| formula | space group | case | method | result |
|---|---|---|---|---|
| InCu3S3 | R-3 | - | r²SCAN | formation enthalpy -0.36 eV/atom |
| Ni2NaRbF6 | P4/mmm | - | r2SCAN+rVV10 | magnetic moment per atom 0.00 μ_B/atom |
| ZrCu2BaS4 | Pc | - | r²SCAN | formation enthalpy -1.32 eV/atom |
| SnGe5As4 | C2/m | - | r²SCAN | bulk elastic modulus 23 GPa |
| AcI3 | P63/m | temperature: 200 | Boltzmann equation in PET-OMat (on a structure that the potential relaxed and DFT didn't) | mean free path above which phonons carry half of the heat at 200 K (Boltzmann transport, machine-learned potential) 12.5 nm |
| BeCu2 | P-62m | no spin | r²SCAN | formation enthalpy -0.06 eV/atom |
| PtLi2I6 | R-3 | - | HSE06 | calculated minimum direct band gap 2.03 eV |
| ZnNiMn2 | Fm-3m | - | r²SCAN | magnetic moment per atom 2.05 μ_B/atom |
| GdRb3Cs4O5 | R3 | - | PBE | formation enthalpy -1.40 eV/atom |
| AlMgSiN3 | Cc | - | PBE | mean atomic volume 10.8 Å³ per atom |
| SrLiP | Pnma | - | r2SCAN+rVV10 | volumetric mass density 3.24 g/cm^3; ΔE vs. competing phases -68 meV per atom; E_coh 3.53 eV/atom |
| (C2H6O)(Br2) | C2/c | - | r2SCAN+D4 | magnetic moment per atom 0.00 μ_B/atom |
| InAlCm2O6 | P21/c | - | r²SCAN | ΔE vs. competing phases 30 meV per atom |
| MnKH3 | Pm-3m | - | r²SCAN | current spin polarization P (maximized over direction) 0.0 %; max. AM spin splitting 0.00 eV; average AM spin splitting 0.000 eV |
| Al5Cu2Mn9 | I4/mmm | - | r²SCAN | formation enthalpy -0.23 eV/atom |
| S2O3Cl4 | P-1 | - | r2SCAN+D4 | volumetric mass density 2.21 g/cm^3; ΔE vs. competing phases 76 meV per atom |
| SnAuCs2 | F-43m | no spin | r²SCAN | formation enthalpy -0.29 eV/atom |
| Ti2O3 | C2/c | - | r2SCAN+U+rVV10 | maximum magnetic moment on an individual atom 0.61 Bohr magnetons; Js 0.00 T; magnetic energy difference ΔE = E_other − EFM (lowest-energy other order) -108 meV per magnetic atom |
| Ir2VTi5 | P-4m2 | - | r²SCAN | maximum magnetic moment on an individual atom 0.73 Bohr magnetons; Js 0.00 T; magnitude of the spin polarisation of the Fermi-level density of states 0.0 % |
| BiAgS2 | Fd-3m | element: Ag | r2SCAN, harmonic | min. optical phonon freq. at Γ (DFT-r2SCAN, neg. if imag.) 40 1/cm; highest Γ-point phonon frequency without LO-TO splitting (r2SCAN) 251 1/cm; lowest r2SCAN phonon frequency at zone-boundary points q = G/2 (negative if imaginary) -27 1/cm; max. imag. phonon freq. (r2SCAN, listed as negative, 0 if none) -27 1/cm; maximum phonon energy ħω_max (r²SCAN) 251 1/cm |
| Mn2SeS | P-6m2 | - | r2SCAN+rVV10 | maximum magnetic moment on an individual atom 4.24 Bohr magnetons; Js 0.00 T; magnetic energy difference ΔE = E_other − EFM (lowest-energy other order) -213 meV per magnetic atom |
| PCl2F | Pnma | - | r2SCAN+D4 | formation enthalpy -1.38 eV/atom |
| CaRu2P2 | I4/mmm | - | r²SCAN | volumetric mass density 6.24 g/cm^3; E_coh 5.32 eV/atom; density of states at the Fermi level 0.25 per eV per atom |
| VF2 | P42/mnm | - | r²SCAN | maximum magnetic moment on an individual atom 2.26 Bohr magnetons; Js 0.00 T; magnetic energy difference ΔE = E_other − EFM (lowest-energy other order) -7.8 meV per magnetic atom |